Calculated properties

When valence-band holes in LaCa3P2N (Immm) is calculated with r²SCAN+SOC (remark: The undoped crystal's own electrons and holes change the coefficient by 10 μV/K or more up to 10¹⁸ per cm³ at 900 K, and the second set's often at heavier doping and lower temperature too. Those values hang on the gap, and on giving electrons and holes the same relaxation time. r2SCAN usually makes a gap too narrow. HSE06 gives these bands a gap of 1.41 eV), the Seebeck coefficient at 300 K (doping 1e+18 per cm³) is 557 μV/K, the Seebeck coefficient at 300 K (doping 1e+19 per cm³) is 360 μV/K, the Seebeck coefficient at 300 K (doping 1e+20 per cm³) is 174 μV/K and the Seebeck coefficient at 300 K (doping 1e+21 per cm³) is 52 μV/K.
We ran r²SCAN+SOC on electrons in the conduction band of Sb2TeS2 (R-3m) (remark: The undoped crystal's own electrons and holes change the coefficient by 10 μV/K or more up to 10¹⁹ per cm³ at 900 K, and the second set's often at heavier doping and lower temperature too. Those values hang on the gap, and on giving electrons and holes the same relaxation time. r2SCAN usually makes a gap too narrow. HSE06 gives these bands a gap of 1.08 eV) and found that its Seebeck coefficient at 300 K (doping 1e+18 per cm³) is -473 μV/K, its Seebeck coefficient at 300 K (doping 1e+19 per cm³) is -280 μV/K, its Seebeck coefficient at 300 K (doping 1e+20 per cm³) is -117 μV/K and its Seebeck coefficient at 300 K (doping 1e+21 per cm³) is -51 μV/K.
When valence-band holes in InScS2 (R-3m) is calculated with HSE06+SOC, the Seebeck coefficient at 300 K (doping 1e+18 per cm³) is 371 μV/K, the Seebeck coefficient at 300 K (doping 1e+19 per cm³) is 184 μV/K and the Seebeck coefficient at 300 K (doping 1e+20 per cm³) is 54 μV/K.
When electrons in the conduction band of alpha-tin (Fd-3m) is calculated with HSE06+SOC, the Seebeck coefficient at 300 K (doping 1e+18 per cm³) is -176 μV/K, the Seebeck coefficient at 300 K (doping 1e+19 per cm³) is -192 μV/K and the Seebeck coefficient at 300 K (doping 1e+20 per cm³) is -70 μV/K.